First-principles data

Crystal; Space group; Case; Theory; Result
CsSrYBr6; Pc; -; DFT-HSE06; theoretical smallest direct band-gap energy Eg,dir 5.32 eV
RbSbTe₂; #166; -; r²SCAN+rVV10; electron effective mass 0.18 m₀
MnCr2TcO6; R3; -; r²SCAN+U; crystal density 5.61 g/cm³
VOCl₂; #44; u: 7.3, double counting: following, kelvin: 600; PBEsol+DMFT at 600 K with U = 7.3 eV, paramagnetic; "Eg (DMFT, paramagnetic) 0.7 eV; largest dynamically screened local magnetic moment along a single axis in the paramagnetic phase (DMFT) 1.1 μB; largest unscreened (instantaneous) local moment along one axis within DMFT 1.66 μB"
PaIrSn; #216; -; DFT-r2SCAN; total magnetic moment per atom 0.00 μ_B/atom
In₂Mo₃O₁₂; #146; -; DFT-r2SCAN; total magnetic moment per atom 0.00 μ_B/atom
BaCaAu₂Ge₂; #164; -; DFT-PBE; total magnetic moment per atom 0.00 μ_B/atom
KMnP; #129; -; r²SCAN+rVV10; "crystal density 3.11 g/cm³; cohesive energy per atom 3.34 eV/atom"
La4I9Br3; Pm; -; DFT-HSE06; theoretical smallest direct band-gap energy Eg,dir 2.73 eV
Co₂MnFe₂TiO₈; #12; -; r²SCAN+U; "max. atomic moment 4.10 μB; magnetisation μ0M 0.08 T; energy gain of the FM state over the most stable alternative spin configuration -78 meV per magnetic atom"
Ba₃Zr₄O₁₁; #65; -; DFT-r2SCAN; total magnetic moment per atom 0.00 μ_B/atom
Na4OI2; I4/mmm; -; DFT-r2SCAN; "crystal density 3.50 g/cm³; energy relative to the most stable decomposition products -13 meV/atom; cohesive energy per atom 2.84 eV/atom"